Simulation summary

ScRhCuIn in F$\bar{4}$3m, #216 by r²SCAN → interband ε2 (0.5 eV) 69, interband ε2 (0.75 eV) 30, interband ε2 (1 eV) 11, interband ε2 (1.25 eV) 12, interband ε2 (1.5 eV) 19, interband ε2 (2 eV) 9.9
Cu$_{3}$Sn in R$\bar{3}$m, #166 by r²SCAN → colour CIELAB (L*) 89, colour CIELAB (a*) -1, colour CIELAB (b*) 4, colour CIELAB (C*) 4
RbNaLaBr$_{5}$ in C2/c, #15 by r²SCAN → r2SCAN gap without the coupling 4.30 eV
LaMnAuGe$_{2}$ in I$\bar{4}$m2, #119 by r²SCAN → states at Fermi level with spin-orbit coupling 0.35 per eV per atom
RaSrCuO$_{3}$ in C2/m, #12 by r2SCAN+U → formation energy -2.21 eV/atom
Ca$_{2}$Y$_{2}$Zn$_{3}$ in R$\bar{3}$m, #166 by r²SCAN → interband ε2 (3 eV) 9.1, interband ε2 (5 eV) 4.5
PdRuBr6 in C2/m by r2SCAN+rVV10 → field gradient Vzz (Ru) 7.43 ×10²¹ V/m², field gradient's asymmetry (Ru) 0.30, quadrupole coupling size (Ru) 82.6 MHz, highest NQR line (Ru) 24.4 MHz
LaFe4Sn6 in I-42m by r²SCAN → resistivity times mean free path along worst axis 28.0 ×10⁻¹⁶ Ω m², spin polarisation of current 57 %
ScTi$_{4}$Se$_{8}$ in C2, #5 by r²SCAN → formation energy -1.45 eV/atom
TlAuSe in Imma, #74 by r2SCAN+rVV10 → absorption of a small sphere in water (400 to 700 nm) 7.9 μm²/μm³, absorption of a small sphere in water (700 to 1350 nm) 1.9 μm²/μm³
YMg$_{3}$Pd in P2$_{1}$/m, #11 by r²SCAN → permittivity at 633 nm (ε1) -9.8, permittivity at 633 nm (ε2) 17
Zn$_{2}$Ni$_{3}$O$_{8}$ in P6$_{3}$mc, #186 by r2SCAN+U → electron density of states mass 2.3 m_e, effective density of conduction states at 300 K 9e+19 per cm³, distance to the next conduction band 0.12 eV, hole mass 4.7 m_e, hole density of states mass 7.5 m_e, effective density of valence states at 300 K 5.1e+20 per cm³
PtAgZn$_{6}$ in P$\bar{6}$m2, #187 by r²SCAN → unscreened plasma energy of free electrons 7.94 eV, least unscreened plasma energy over polarisations 7.73 eV, lowest plasmon 13.21 eV, plasmonic quality −ε1/ε2 at 633 nm 1.8, sunlight absorbed by an opaque piece 23 %, daylight through a 10 nm film 40 %
Gd$_{3}$Pt$_{4}$ in R$\bar{3}$, #148 by r²SCAN → plasma frequency 2.75 eV, rms Fermi velocity 4.16 ×10⁵ m/s, resistivity times mean free path 29.4 ×10⁻¹⁶ Ω m², lowest plasma frequency 2.45 eV, highest plasma frequency 3.27 eV, resistivity times mean free path along best axis 22.0 ×10⁻¹⁶ Ω m²
Cs$_{3}$Ce$_{2}$AcSe$_{6}$ in C2/m, #12 by r2SCAN+rVV10 → electron effective mass 10.00 m_e
BiV2O6 in P-1 by r2SCAN+U → elastic constant (C11) 188 GPa, elastic constant (C12) 81.5 GPa, elastic constant (C13) 98.5 GPa, elastic constant (C22) 185 GPa, elastic constant (C23) 87.2 GPa, elastic constant (C33) 235 GPa